gaseous RuI4⁺, doublet, cation of: ruthenium tetraiodide
functional: r2SCAN-D4//ωB97X-D3(BJ)
electronic energy of the quartet relative to the doublet: 0.21 eV

gaseous Mo(CO)(NO), name: carbonyl(nitrosyl)molybdenum
functional: B2GP-PLYP-D3(BJ)//ωB97X-D3(BJ)
remark: the quartet is spin-contaminated, so the true gap may differ much; a ground state's spin is unsure; spin-contaminated
electronic energy of the quartet relative to the doublet: 0.28 eV

gaseous La(iPrCp)⁻, doublet, anion of: (isopropylcyclopentadienyl)lanthanum
functional: r2SCAN-D4//ωB97X-D3(BJ)
electronic energy of the quartet relative to the doublet: 0.30 eV

gaseous Ru(tBu-dad)⁻, doublet, anion of: (1,4-di-tert-butyl-1,4-diazabutadiene)ruthenium
functional: PBE0-D3(BJ)//ωB97X-D3(BJ)
electronic energy of the quartet relative to the doublet: 0.18 eV

gaseous RuO2⁺, doublet, cation of: ruthenium dioxide
functional: PBE0-D3(BJ)//ωB97X-D3(BJ)
electronic energy of the quartet relative to the doublet: 0.36 eV

gaseous Rh(hfac)⁻, doublet, anion of: (hexafluoroacetylacetonato)rhodium
functional: r2SCAN-D4//ωB97X-D3(BJ)
electronic energy of the quartet relative to the doublet: 0.60 eV

gaseous Os(OH)3, name: trihydroxoosmium
functional: r2SCAN-D4//ωB97X-D3(BJ)
electronic energy of the quartet relative to the doublet: 0.38 eV

gaseous TiCl(OEt)⁻, doublet, anion of: chloro(ethoxo)titanium
functional: PBE0-D3(BJ)//ωB97X-D3(BJ)
electronic energy of the quartet relative to the doublet: 0.14 eV

gaseous Ir(NMe2)⁻, doublet, anion of: (dimethylamido)iridium
functional: ωB97M-V//ωB97X-D3(BJ)
electronic energy of the quartet relative to the doublet: 0.18 eV

gaseous Mo(NtBu)F2⁻, doublet, anion of: (tert-butylimido)difluoromolybdenum
functional: B2GP-PLYP-D3(BJ)//ωB97X-D3(BJ)
electronic energy of the quartet relative to the doublet: 0.46 eV

gaseous TiHF⁻, doublet, anion of: fluorohydridotitanium
functional: PBE0-D3(BJ)//ωB97X-D3(BJ)
remark: a ground state's spin is unsure
electronic energy of the quartet relative to the doublet: 0.00 eV

gaseous Mo(CO)3⁺, doublet, cation of: tricarbonylmolybdenum
functional: ωB97M-V//ωB97X-D3(BJ)
electronic energy of the quartet relative to the doublet: 0.16 eV